crystal & space group & system & theory & remark & result \\
\hline
tetragonal Zr$_2$MnIr$_2$NiAl$_2$ & P$\bar{4}$m2 & $\mathrm{Ta_{Zr}}$ defect, 1 in 8 & HSE06 hybrid DFT & doubtful: it includes the strain energy of another functional's geometry & ΔE$_{sub}$ -0.1 eV \\
Ba3Hf2ZrO9 & P-3m1 & neutral Ba vacancy (site 1 of 2), 45-atom cell, from the pure elements & DFT (PBEsol) & - & E$_{form}$ 8.7 eV \\
orthorhombic Ba$_3$Ga$_2$Ge$_2$ & Immm & (010) surface, 10.0 Å film & WC & doubtful: it includes the strain energy of another functional's geometry & specific surface energy 0.9 J m⁻² \\
hexagonal BaAuSn & P6$_3$/mmc & (11$\bar{2}$0) surface, 7.0 Å film & MACE-MPA-0 (machine-learned potential) & - & specific surface energy 0.6 J m⁻² \\
Au12Ag3Zn & P4/mmm & neutral Ag vacancy (site 1 of 2), 32-atom cell & r2SCAN meta-GGA & - & avg. 1NN radial relaxation around the defect (+ outward, − inward) -0.048 Å; maximum atomic displacement in the host lattice 0.074 Å \\
La2Ni2Ga & Cmmm & (100) surface, 7.9 Å film & optB88-vdW & - & computed band gap 0.0 eV \\
SbS$_2$ & - & 2D sheet & BLYP+D3 & - & ionization potential 4.4 eV \\
rhombohedral Ni$_6$ZnGa$_8$ & R$\bar{3}$ & (0001) surface, 9.7 Å film & r2SCAN meta-GGA & - & specific surface energy 1.6 J m⁻² \\